[ωB97M-V//ωB97X-D3(BJ)] gaseous InCl(NC4H8), name: chloro(pyrrolidino)indium (remark: not checked against measurements): adiabatic electron affinity = 2.46 eV
[ωB97M-V//ωB97X-D3(BJ)] gaseous MoF2Cl2, name: dichlorodifluoromolybdenum: Mo 4d share of the orbital emptied by vertical ionization = 62 %, Cl 3p share of the orbital emptied by vertical ionization = 21 %, F 2p share of the orbital emptied by vertical ionization = 13 %, share of the orbital emptied by vertical ionization that lies outside the free atoms' occupied shells = 4 %, root-mean-square radius of the orbital emptied by vertical ionization = 1.5 Å
[ωB97M-V//ωB97X-D3(BJ)] gas-phase dissociation MoO2Cl2(OMe2) → MoOCl2(OMe2) + O (remark: not checked against measurements): bond dissociation energy at 0 K = 5.34 eV
[HSE06 ΔSCF] SiO₂ with an underlying Si₃N₄ layer, Si atom (bonded to 4 N at 1.73 to 1.74 Å; 2.6 Å into the amorphous Si3N4 from the interface) in a stack (remark: atoms' shifts narrowly missed their lab check; one small model of the interface; the frozen core made Si's shifts 12% too large in test molecules): core-level Si 2p binding-energy shift (relative to the mean line inside the amorphous Si3N4) = 0.15 eV
[transition-state theory on HSE06-D3(BJ)//r2SCAN+rVV10] α-AlF₃(011̄2) with one extra AlF₃ formula unit, ligand transfer F* + SiBr4 → Br* + SiFBr3, which hands Br to the added Al atom (originally bonded to 5 F), 1.92 nm² cell (remark: r2SCAN+rVV10 missed its lab check on barriers; a higher saddle may lie on the way; a lower path may exist; the barrier may be largely the molecule's release from another site): log10 of the rate of crossing the barrier in s⁻¹ (from the gas at 1 Torr, per free site, 150 °C) = -7.5, log10 of the rate of crossing the barrier in s⁻¹ (from the gas at 1 Torr, per free site, 250 °C) = -5.9, log10 of the rate of crossing the barrier in s⁻¹ (from the gas at 1 Torr, per free site, 350 °C) = -4.7, log10 of the rate constant of crossing the barrier in s⁻¹ (from the adsorbed state, 150 °C) = -3.9, log10 of the rate constant of crossing the barrier in s⁻¹ (from the adsorbed state, 250 °C) = -0.7, log10 of the rate constant of crossing the barrier in s⁻¹ (from the adsorbed state, 350 °C) = 1.5
[r2SCAN] an O vacancy with added H near the interface of HfO2/SiO2 on Si0.75Ge0.25(001) strained to Si, 0.1 Å into the amorphous SiO2 from interface 1, the upper (001) face of Si0.75Ge0.25 against SiO2 (remark: one site in one model; shallow levels aren't counted): stable charge with the Fermi level at the VBM of Si0.75Ge0.25 = 1 e, stable charge with the Fermi level at the CBM of Si0.75Ge0.25 = -1 e
[PBE0-D3(BJ)//ωB97X-D3(BJ)] electron-induced loss of a singly charged fluorine cation from gas-phase VOF₃ leaving neutral VOF₂ and 2 free electrons (remark: not checked against measurements): thermochemical threshold energy at 0 K = 22.25 eV
[r2SCAN] a-In–Ga–Zn–O with cation ratio In:Ga:Zn = 1:1:2, O atom (bonded to 1 In, 1 Ga and 1 Zn; 3.03 Å from the defect) at an O vacancy holding one H (charge -1; as H on metal; the missing O was bonded to 1 In and 2 Zn; nearest metals Zn at 1.9 Å, Zn at 2.3 Å, Zn at 2.9 Å, In at 2.9 Å and Zn at 3.3 Å) (remark: such values missed their lab check; a learned potential made the glass; it may ionize in a larger cell; metals trap two of the electrons, and in HSE06 such forms are almost never as stable as charge +1; includes a lasting rearrangement of the glass): quadrupole coupling C_Q of ¹⁷O = 4.11 MHz, field-gradient asymmetry η = 0.40
[vdW-DF2] Cl adatom on Ru(0001) with 1 ML of fcc-site H, coverage 0.99 per nm² (remark: not checked against measurements): adsorption energy (negative if bound) = -1.82 eV, adsorption energy (against half a free Cl2 molecule) = -0.68 eV
[a collision-limit estimate on ωB97M(2)//PBE0-D3(BJ)] the gas-phase reaction MoCp(allyl)(CO)2 → MoCp(allyl)(CO) + CO (remark: not checked against measurements; a ground state's spin is unsure): log10 of an upper bound on the high-pressure rate constant in s⁻¹ (200 °C) = -4.1, log10 of an upper bound on the high-pressure rate constant in s⁻¹ (300 °C) = -0.2, log10 of an upper bound on the high-pressure rate constant in s⁻¹ (400 °C) = 2.6
[ωB97M-V//ωB97X-D3(BJ)] gas-phase dissociation Se(SiMe3)Cl → SeCl + SiMe3 (remark: not checked against measurements): bond dissociation energy at 0 K = 3.41 eV
[HISS] 4H-carborundum, pair made of a missing carbon atom and a chlorine atom occupying a carbon lattice site, on the hexagonal site of C and the hexagonal site of C, net spin 1 μB at charge 0 and 0 μB at charge -1 (remark: such values missed their lab check): emission width at 0 K (hole capture at charge -1) = 0.53 eV
[HSE06 on r2SCAN geometries] a-In–Ga–Zn–O with cation ratio In:Ga:Zn = 5:1:6, O atom (bonded to 1 In and 3 Zn; 3.56 Å from the defect) at an O vacancy holding two H (charge 0; as two H on metals; the missing O was bonded to 2 In and 1 Ga; nearest metals Ga at 1.8 Å, In at 2.1 Å, Zn at 3.0 Å, In at 3.2 Å and Zn at 3.4 Å) (remark: such values missed their lab check; a learned potential made the glass; includes a lasting rearrangement of the glass): quadrupole coupling C_Q of ¹⁷O = 1.77 MHz
[r2SCAN] Pt2B [P63/mmc], r2SCAN structure (remark: the lattice has imaginary phonons at 295 K in one or more functionals): product ρλ of resistivity and mean free path (constant mean free path, along a) = 8.18 ×10⁻¹⁶ Ω m², product ρλ of resistivity and mean free path (constant mean free path, along c) = 9.94 ×10⁻¹⁶ Ω m², product ρλ of resistivity and mean free path (constant mean free path, from the conductivity's mean over directions) = 8.70 ×10⁻¹⁶ Ω m²
[RPA@PBEsol//r2SCAN+rVV10] H₂O adsorbed on an amorphous SiO₂ surface carrying 4.1 F per nm², coverage 0.69 per nm², intact (remark: not checked against measurements; one small patch, and a learned potential made the glass; the surface is metastable, as it has a lower form): adsorption energy (negative if bound) = -0.26 eV
[ωB97M-V//ωB97X-D3(BJ)] gas-phase dissociation AlMe2(dmae)⁺ → AlMe(dmae)⁺ + CH3, dmae: 2-dimethylaminoethoxo (remark: not checked against measurements): dissociation energy at 0 K = 0.55 eV
[HSE06 on r2SCAN geometries] amorphous In-Ga-Zn oxide (In:Ga:Zn = 3:1:1), O atom (bonded to 3 In and 1 Zn; 2.85 Å from the defect) at an O vacancy (charge 0; the missing O was bonded to 3 In and 1 Ga; nearest metals Ga at 1.6 Å, In at 1.8 Å, In at 2.4 Å, In at 2.7 Å and In at 3.4 Å) (remark: such values missed their lab check; a learned potential made the glass): quadrupole coupling C_Q of ¹⁷O = 2.24 MHz
[r2SCAN] aluminium nitride [P6₃mc, hexagonal], wurtzite structure, in shear on (10-10) along [0001], other stresses relaxed: stiffness of the softest long-wavelength acoustic wave (at 17.5% shear strain) = 52.7 GPa, stiffness of the softest long-wavelength acoustic wave (at 24.5% shear strain) = 16.3 GPa
[PBEsol] polar orthorhombic (Pca21) HfO2 with La on 18.8% of the cation sites and compensating vacancies on 4.69% of the O sites, stress-free, one quasi-random Hf26La6O61 cell (remark: not checked against measurements; the polar phase is strongly distorted): Hill bulk modulus = 184 GPa, Hill shear modulus = 81 GPa
[a collision-limit estimate on ωB97M-V//PBE0-D3(BJ)] gas-phase reaction MgCp(OMe) → MgCp + OMe (remark: not checked against measurements): log10 of an upper bound on the high-pressure rate constant in s⁻¹ (200 °C) = -25.6, log10 of an upper bound on the high-pressure rate constant in s⁻¹ (300 °C) = -17.9, log10 of an upper bound on the high-pressure rate constant in s⁻¹ (400 °C) = -12.5
[B2GP-PLYP-D3(BJ)//ωB97X-D3(BJ)] the gas-phase ion-pair formation e⁻ + HfCp(OH)2 → HfCp(OH)⁺ + OH⁻ + e⁻ (remark: not checked against measurements): thermochemical threshold energy at 0 K = 9.84 eV
[RPBE//rev-vdW-DF2] the reaction SiBr2N(CH3)2* → N(CH3)2* + SiBr2* on Si-terminated hexagonal MoSi2(10-11) (remark: not checked against measurements): reaction energy (each species adsorbed separately) = -0.38 eV
[r2SCAN+rVV10+SOC] Cr_N in free-standing monolayer h-BN (remark: the conduction band edge is a weakly bound state; such values missed their lab check): transition level below conduction band (+2/+1) = 6.55 eV, transition level below conduction band (+1/0) = 4.13 eV, transition level below conduction band (0/-1) = 1.26 eV
[HSE06 (relaxed in HSE06)] interstitial O in amorphous Ga-Zn-O with an Ga/Zn atomic ratio of 1/1, at a site where it rests at charge 0 as a peroxide ion, with O bonded to Zn at 1.96 Å, Zn at 1.98 Å, and O bonded to Ga at 1.91 Å, Zn at 2.17 Å (remark: a learned potential made the glass; not checked against measurements, and a related check on crystals missed; one site in one model): effective correlation energy U = -0.44 eV
[r2SCAN] gallium mononitride, rhodium interstitial, in its lowest form at each charge (remark: not checked against measurements): lowest principal value of the elastic dipole (positive if it expands the crystal) (charge -1, Fermi level at the valence band top) = 22.5 eV, middle principal value of the elastic dipole (positive if it expands the crystal) (charge -1, Fermi level at the valence band top) = 25.5 eV, highest principal value of the elastic dipole (positive if it expands the crystal) (charge -1, Fermi level at the valence band top) = 33.2 eV
[PBEsol + Boltzmann transport with a constant mean free path] hafnium palladium germanide (HfPdGe) [P2₁/m, monoclinic], r2SCAN structure, axes b < a < c (remark: not checked against measurements): transverse orbital magnetoresistance Δρ/ρ (averaged over three axes, with field times mean free path at 100 T nm) = 3.2 %, transverse orbital magnetoresistance Δρ/ρ (averaged over three axes, with field times mean free path at 1000 T nm) = 82 %, longitudinal orbital magnetoresistance Δρ/ρ (averaged over three axes, with field times mean free path at 100 T nm) = 1.8 %, longitudinal orbital magnetoresistance Δρ/ρ (averaged over three axes, with field times mean free path at 1000 T nm) = 29 %
[HSE06 + one-dimensional multiphonon theory] hafnium zirconate [Pc, monoclinic], cobalt atom occupying a hafnium lattice site, net spin 4 μB at charge +1 and 5 μB at charge 0, in a metastable form at charge +1 (remark: the same atoms are lower as another defect; may be a broken-symmetry spin state; the host also self-traps holes; from an extrapolated curve; near or past the s-wave limit, so it only shows fast capture; such values missed their lab check badly, and real capture can be far faster): direct multiphonon capture cross-section at 300 K (hole capture at charge 0) = 3.6e-15 cm², direct multiphonon capture cross-section at 150 K (hole capture at charge 0) = 2e-15 cm², direct multiphonon capture cross-section at 450 K (hole capture at charge 0) = 5.2e-15 cm², direct multiphonon capture coefficient at 300 K (hole capture at charge 0) = 2.7e-08 cm³/s, activation energy of the capture cross-section near 300 K (hole capture at charge 0) = 0.03 eV
[HSE06 on r2SCAN geometries] 4H-SiC (P63mc) with Te on 2.78% of the Si sites (1.3×10²¹ cm⁻³), periodic array of neutral dopants, site beside 4 C (quasi-cubic), at the undoped r2SCAN lattice, site symmetry m, no spin-orbit coupling (remark: not checked against measurements; another form is close in energy, and other methods may prefer it; one dopant per cell can't show mixed charge states): number of free carriers per dopant in the host's bands = 0.00
[RPBE//rev-vdW-DF2] CH₃NCH* dissociation into CH₃N* and CH* on Mo(110): activation barrier from the adsorbed reactant = 0.79 eV
[HSE06-D3(BJ)//r2SCAN+rVV10] amorphous Si₃N₄ surface with 4.3 NH₂ nm⁻² and 4.3 NH nm⁻², reaction [C5H7O2]* + Hf(OiPr)4 → OiPr* + [C5H7O2]Hf(OiPr)3 (Hf(OiPr)4 = tetraisopropoxohafnium) at a full inhibitor layer of acetylacetone (enol) (bound by Hacac + NH2* → C5H7O2* + NH3; 3.4 per nm²), 1.16 nm² cell (remark: not checked against measurements; crowded by its periodic images; from a constrained structure, not a true saddle; its edge-sharing tetrahedra may be unusually reactive; one patch of a glass that a learned potential made; the slab has a lower form): activation barrier (from the adsorbed state) = 5.98 eV
[DD-PBE0] interstitial O in amorphous In-Zn oxide (In:Zn = 1:2) (remark: a learned potential made the glass; not checked against measurements, and a related check on crystals missed): standard deviation over sites of the transition level (0/-2) = 0.26 eV, standard deviation over sites of the transition level above valence band (0/-2) = 0.23 eV
[rev-vdW-DF2] solid Ga(C8H20N3)H2 (C8H20N3 has SMILES CN(C)CC[N-]CCN(C)C), molecular crystal, space group Pbcn, 4 formula units per primitive cell: density = 1.293 g/cm³, shortest lattice constant = 9.387 Å, middle lattice constant = 10.859 Å, longest lattice constant = 11.593 Å